Calculated properties

Crystal, Space group, Case, Theory, Remark, Result
tetragonal MoRh2Zn, "P4/mmm, no. 123", -, PBEsol, -, lowest optical phonon at the zone centre (negative if imaginary) 139.3 cm⁻¹; resistivity from phonons at 300 K (in the basal plane) 10.82 μΩ cm; resistivity from phonons at 300 K (along c) 10.72 μΩ cm; electron-phonon coupling constant λ 0.434; electrons' mean free path at 300 K 8.551 nm
pyrophyllite dehydroxylate (Al2Si4O11), -, uniaxial strain ∥ [010]: -0.75%, rVV10, -, lowest optical phonon at the zone centre (negative if imaginary) 63.46 cm⁻¹
tetragonal Fe5Ni, "P4/mmm, no. 123", -, PBEsol, not the ground state, lowest optical phonon at the zone centre (negative if imaginary) 82.70 cm⁻¹
orthorhombic KSiO2H, "Cmcm, no. 63", in the unit cell of KCO2H, PBEsol, -, lowest optical phonon at the zone centre (negative if imaginary) -416.4 cm⁻¹; mean electronic relative permittivity 3.051; long-wavelength refractive index (mean over directions) 1.747